Computed values

Crystal & Symmetry & System & Method & Remark & Result \\
\hline
amorphous InGaZnO4 (a-InGaZnO4) & - & Ga atom (bonded to 5 O and 1 H; to 5 O without the defect; 1.90 Å from the defect) at an O vacancy with one H 2.2 Å away (charge -1; as H on metal; the missing O was bonded to 1 In, 1 Ga and 1 Zn; the metals nearest to the vacant site are In at 1.6 Å, Ga at 1.7 Å, Zn at 2.5 Å, Zn at 2.7 Å and Ga at 3.7 Å) & LAK on r²SCAN geometries & such values missed their lab check; a learned potential made the glass; metals trap two of the electrons, and in HSE06 such forms are almost never as stable as charge +1 & ⁷¹Ga quadrupole coupling C_Q (eQV_zz/h) -11.9 MHz \\
RhSi & Pnma & Ga migration by the vacancy mechanism, on Si's site, paired with a vacancy of Si, axes b < a < c & optB86b-vdW on r²SCAN geometries & not checked against measurements; activation energies built on it missed their lab check & activation energy for migration in the [010] direction 0.90 eV; upper bound on the 3D migration barrier 1.86 eV; maximum saddle-point energy of the dopant-moving jumps, with the lowest dopant–vacancy pair as zero 0.84 eV \\
α-Al2O3 & R-3c & Si on Al's site next to Zn on Al's site, charge -1, spin 1/2, about C1 symmetry, nucleus: O with 1 Si at 1.74 Å and 3 Al at 1.88 to 2.09 Å, 1.74 Å from the atom with the most spin & PBEsol on HSE06 geometries & this charge is never the stable one; the sign means little, as η is near 1 & CQ(¹⁷O) -2.76 MHz \\
a-In–Ga–Zn–O with cation ratio In:Ga:Zn = 3:1:2 & - & O atom (bonded to 1 In, 1 Ga and 1 Zn; 2.93 Å from the defect) at an O vacancy with one H 3.6 Å away (charge -1; as H on metal; the missing O was bonded to 3 In and 1 Ga; the metals nearest to the vacant site are Zn at 1.5 Å, Ga at 1.6 Å, In at 2.5 Å, Zn at 2.8 Å and Zn at 3.5 Å) & DFT-r2SCAN & not checked against measurements; a learned potential made the glass; it may ionize in a larger cell; metals trap two of the electrons, and in HSE06 such forms are almost never as stable as charge +1; without the cell's charged background, about 0.2 eV higher per unit of positive charge; with the core hole its sign may differ & initial-state O 1s core-level shift (CLS) from the mean O binding energy in the defect-free film -0.08 eV; initial-state O 1s core-level shift (CLS) from the same atom's binding energy in the pristine structure -0.24 eV \\
W(NtBu)2(NMe2)2 adsorbed on bare TiN(111), ending in Ti & - & coverage 0.68 per nm², reacted: split into WC10H24N3 (on Ti), C2H5N (on Ti) and H (on Ti), 1 W-N and 1 C-H bonds opened & r²SCAN+rVV10 & this method missed its lab check; the slab's magnetism is unchecked; the slab's magnetism is probably much exaggerated; other products may be lower & reactive adsorption energy from the gas (negative if exothermic) -7.78 eV \\
silicon & - & Be interstitial (Be(i)), charge +1, spin 1/2, about D3d symmetry, nucleus: Si with 4 Si at 2.35 to 2.36 Å, 3.56 Å from the atom with the most spin, mean of 2 alike & PBEsol on HSE06 geometries & the isotropic part lacks core polarization & Fermi-contact hyperfine coupling a for silicon-29 -50.1 MHz; ²⁹Si dipolar hyperfine coupling T (A∥ = a_iso + 2T) 0.01 MHz \\
the aqueous cleavage of the Si-O bond of Si(OH)2F-OH by HF with H3PO4 & - & 3 further explicit waters, etchant at 1 mol/L, its parts already together, associative path & PBE0-D3(BJ)/SMD//B3LYP-D4 & this method missed its lab check & product-complex free energy at 25 °C, referenced to the free reactants -6.7 kJ/mol \\
regular O atom near the interface of nitrided SiO2 on the polar faces of 4H-SiC & - & 1.0 Å into the amorphous SiO2 from interface 1, the Si face, (0001), of 4H-SiC against nitrided SiO2, total charge +1, reaction: H in a bond of the channel → H on the interface's O & r²SCAN + harmonic transition-state theory & one path at one site in one model; only H's modes are counted; no tunnelling; not checked against measurements & H/D KIE for the forward step at 125 °C 2.7; H/D KIE for the forward step at 400 °C 1.9; deuterium kinetic isotope effect (kH/kD) for the backward reaction at 125 °C 4.2; deuterium kinetic isotope effect (kH/kD) for the backward reaction at 400 °C 2.4 \\